r2SCAN predicts that Sc3N2S (P-3m1) has a phonon-limited resistivity at 300 K along the most conductive direction (r2SCAN) of 11.80 μΩ-cm, a r2SCAN electrical resistivity anisotropy ratio (max/min) of 5.44, a Ziman resistivity ρe-ph at T = 77 K (r²SCAN) of 0.63 μΩ-cm, a temperature coefficient of the phonon-limited resistivity at 300 K of 0.48 % per K, a τ_Drude (300 K, r2SCAN) of 20.7 fs and a ħω_p (r²SCAN) of 3.82 eV. r2SCAN+rVV10 gives TlCuZrSe3 (Cmcm) a computed E_gap of 0.53 eV. r2SCAN+rVV10 gives KBaP (P-62m) a computed minimum direct energy gap of 0.98 eV. PBEsol predicts that LiSc2TcAg2 (P4/mmm) has a formation enthalpy of -0.27 eV per atom. PBEsol, quasi-harmonic to first order predicts that K6Ba3P4 (R3m) has a PBEsol coefficient of linear thermal expansion (CLTE) at 300 K, averaged over the three axes of 27.3 ppm/K, an average Grüneisen parameter at 300 K (PBEsol) of 1.46 and a PBEsol thermal pressure coefficient at 300 K of 1.83 MPa/K. r2SCAN+rVV10 predicts that Hg2Sn3S8 (R-3m) has a crystal density of 5.56 g cm⁻³, an energy relative to the most stable decomposition products of 49 meV per atom and a cohesive energy of 3.19 eV per atom. PBE predicts that Ir4PtBe7 (P4/mmm) has a magnetic moment per atom of 0.00 Bohr magnetons per atom. r2SCAN+D3 gives BiIBrCl (Pnma) a magnetic moment per atom of 0.00 Bohr magnetons per atom. r2SCAN predicts that RhPb2 (I4/mmm) has a magnetic moment per atom of 0.14 Bohr magnetons per atom. HSE06 gives Cs3BaF5 (P-6m2) a computed minimum direct energy gap of 7.43 eV. r2SCAN predicts that CsCd13 (Fm-3c) has a lowest plasma frequency ωp along any direction of 3.07 eV, a ħω_p (largest principal component) of 3.07 eV, a vF (rms) of 6.89 10⁵ m/s, a resistivity × mean free path (ρλ) of 38.1 10⁻¹⁶ Ω m², a resistivity × electron MFP, best axis of 38.1 10⁻¹⁶ Ω m² and a ρ0λ along the worst transport axis of 38.1 10⁻¹⁶ Ω m². r2SCAN+rVV10 predicts that CuZnSn3P5 (C2) has a largest principal effective mass of holes of 2.51 m_e, an energy separation between the highest and second-highest valence bands at the VBM k-point of 0.10 eV, a minimum CB to CB+1 separation ΔE_min around the CBM of 0.35 eV, a smallest energy separation to the next band among states near the valence band maximum of 0.04 eV, a splitting between the spin-up and spin-down conduction band minima of 0.00 eV and a magnitude of the exchange splitting of the valence band edge of 0.00 eV. PBEsol predicts that Sc3CuAl3Ge2 (P-62m) has an Allen–Dynes logarithmic average frequency of 21.8 meV, a λL (clean limit) of 66 nm, a coherence length ξ of the defect-free superconductor of 3308 nm and a λ × mean-squared phonon energy of 221 meV². r2SCAN predicts that Hf2Ta5In (P4/mmm) has a formation enthalpy of -0.06 eV per atom. r2SCAN gives Ti2WC2N (P-3m1) a volume of 10.0 Å^3/atom. HSE06 predicts that rucklidgeite (PbBi2Te4) has a computed minimum direct energy gap of 0.94 eV. PBEsol gives Tc2AlSi2 (I4/mmm) an Allen–Dynes logarithmic average frequency of 24.6 meV, a λL (clean limit) of 65 nm, a coherence length ξ of the defect-free superconductor of 30 nm, a spread of SC gap Δ(k) over the FS of 70 % and a λ × mean-squared phonon energy of 555 meV². HSE06 gives K2AgP (Cmcm) a computed minimum direct energy gap of 1.94 eV. PBEsol predicts that Sc2PtAu (P4/mmm) has a crystal density of 11.05 g cm⁻³ and a density of states at the Fermi energy of 0.71 per eV per atom. r2SCAN gives MgAl2 (I41/amd) a bandwidth of hyperbolic dispersion of 0.00 eV, a C* value in CIELAB colour space of 1, a CIE L* of 95, an a* of -1, a b* value of -1 and a minimum plasma energy over polarizations of 8.48 eV. r2SCAN, from the optical spectrum predicts that CsCl-type ScRu has a plasma frequency of the Drude term of 7.58 eV. r2SCAN gives Cs2InCrBr6 (Fm-3m) a crystal density of 4.35 g cm⁻³ and a cohesive energy of 2.97 eV per atom. r2SCAN predicts that LiTbMnN2 (P3m1) has a crystal density of 6.92 g cm⁻³ and an energy relative to the most stable decomposition products of 70 meV per atom. r2SCAN+rVV10 predicts that Be2(SCN)2S (P-3m1) has a magnetic moment per atom of 0.00 Bohr magnetons per atom.